Simulation summary

* solid B3S3Br3 (SMILES BrB1SB(Br)SB(Br)S1), molecular solid, P21/c, 4 f.u. per primitive cell: rev-vdW-DF2 (remark: this method missed its lab check on differences between like compounds; probably too high, as the crystal has no thermal expansion or disorder) subl. entropy (298 K, 1 bar) 189 J/(mol K)
* solid W(C5H4tBu)2Cl2, molecular crystal, space group P21, hypothetical packing copied from the Mo analogue: rev-vdW-DF2 (remark: this method missed its lab check on differences between like compounds; probably too high, as the crystal has no thermal expansion or disorder) subl. entropy (298 K, 1 bar) 220 J/(mol K)